Simulation summary

r2SCAN on HSE06 geometries predicts that C on Si's site next to N on C's site in 4H-SiC (space group P63mc) (4H polytype, charge 0, spin 1/2, on the hexagonal site of C and the quasi-cubic site of Si, about Cs symmetry, nucleus: N with 3 Si at 1.77 Å, part of the defect, 2.76 Å from the atom with the most spin) has a ¹⁴N NQCC of -2.42 MHz and a Voronoi spin population of the atom of 0.022 electrons. r2SCAN on HSE06 geometries gives Ca_{Ga} in wurtzite gallium mononitride (charge +1, spin 1, about Cs symmetry, nucleus: Ga with 4 N at 1.91 to 1.98 Å, 1.98 Å from the atom with the most spin, mean of 2 alike) (remark: the isotropic part lacks core polarization; in a test radical the isotropic part was over 25% off the all-electron value) a ⁶⁹Ga isotropic hyperfine coupling of -43.3 MHz and a dipolar hyperfine coupling T(⁶⁹Ga) (A∥ = A_iso + 2T) of 0.73 MHz. r2SCAN on r2SCAN+rVV10 geometries predicts that a surface O atom (bonded to 3 Zn, and to Zr of the adsorbate; 1.4 Å below the adsorbate-free surface's top heavy atom) beside the adsorbed product of the step O-H* + ZrCl4 → O-ZrCl3* + HCl on hydroxylated wurtzite ZnO(10-10) bearing terminal OH, bridging OH and H2O at 3.0, 3.0 and 3.0 per nm² respectively (coverage 0.75 × 10¹⁴ cm⁻²) (remark: the product may have lower forms) has an atoms-in-molecules (AIM) charge on O in the ground state of -1.29 e and a Q_Bader of O (final state, incl. core-hole charge) of -0.82 e. HSE06 ΔSCF on r2SCAN+rVV10 geometries predicts that a C atom (in C3H5O2; bonded to 2 O and C) of reacted EtCOOH (split into C3H5O2 (on Zr) and H (on O)) on bare monoclinic ZrO2(-111) (coverage 0.75 per nm²) (remark: not checked against measurements; other products may be lower; less sure, as electrons probably drifted into a level that the hole pulls down) has a ΔEB(C 1s) vs. CH3CH2COOH(g) (C atom bonded to 2 O atoms and to C) of -1.24 eV. HSE06 predicts that the Al_{C}–Al_{C} complex in diamond (carbon) (charge +1, spin 1/2, about Cs symmetry, nucleus: Al with 9 C at 1.78 to 2.13 Å and 1 Al at 2.19 Å, part of the defect, 3.56 Å from the atom with the most spin) (remark: the isotropic part lacks core polarization) has a smallest-magnitude principal value of the ²⁷Al hyperfine tensor of -3.57 MHz, an intermediate-magnitude principal value of the ²⁷Al hyperfine tensor of -7.85 MHz and a ²⁷Al principal hyperfine constant Aii (largest in magnitude) of -8.57 MHz. PBEsol gives Ti_6 cluster on 1L-MoTe2 (most stable structure located, not reacted with the substrate) (remark: the same calculation in r2SCAN+rVV10 missed its lab check; the program warned about an electronic state) a reaction energy for cluster(N) → cluster(N−1) + isolated adatom, all adsorbed of 2.21 eV. r2SCAN ΔSCF on r2SCAN+rVV10 geometries predicts that a Si atom (in a molecule with no bond to the surface; bonded to O and 3 C) of intact adsorbed SiMe3(OMe) on (2×1)-reconstructed Si(100) surface with one Si–OH and one Si–H per dimer, all Si–OH on the same side of the row (coverage 0.85 × 10¹⁴ cm⁻²) (remark: its lab check passed, but had no case like this; the surface is metastable, as it has a lower form) has a Si 2p3/2 BE (vs. E_vac of the adsorbate-free surface, one-point calibration to experiment) of 106.21 eV, a Si 2p3/2 core-level shift with respect to the substrate line of 2.64 eV, an initial-state contribution to the Si 2p3/2 core-level shift relative to the substrate peak of 0.51 eV and a Si 2p3/2 XPS shift due to final-state effects, measured from the substrate's own peak of 2.13 eV. r2SCAN with a full core hole gives a hydroxyl's O at interstitial H (charge +1) in amorphous indium gallium zinc oxide with an atomic ratio of In:Ga:Zn = 2:3:1 (remark: such values missed their lab check; a learned potential made the glass; some sites aren't minima in HSE06; some sites include a lasting rearrangement of the glass) an averaged shift in the absorption threshold energy of the O K edge relative to the same atom without the defect, 4 sites bonded to 2 Ga of 1.72 eV, an O K-edge onset shift relative to the same atom without the defect, averaged over the 3 sites bonded to 2 In and 1 Zn of 2.00 eV, an averaged shift in the absorption threshold energy of the O K edge relative to the same atom without the defect, 6 sites bonded to 3 In of 2.17 eV, an O K-edge onset shift relative to the same atom without the defect, averaged over the 9 sites bonded to 1 In and 1 Ga of 1.91 eV, an O K-edge onset shift relative to the same atom without the defect, averaged over the 3 sites bonded to 1 In and 2 Ga of 2.12 eV and an O K-edge XAS onset shift versus the same atom in the defect-free cell, averaged over 4 sites with 1 In, 1 Ga and 1 Zn neighbours of 1.89 eV.